First-principles data

substitutional Al on the Co sublattice at the Σ5 (310)/[001] STGB in fluorite CoSi₂ (substitutional at a Co site 1.8 Å from the GB plane, one solute per 0.89 nm²) was studied in r2SCAN (remark: not checked against measurements; the solute relaxes over 1 Å off that site), where its segregation energy E_seg (zero: solute substituting in bulk CoSi₂, negative: bound) equals -1.03 eV.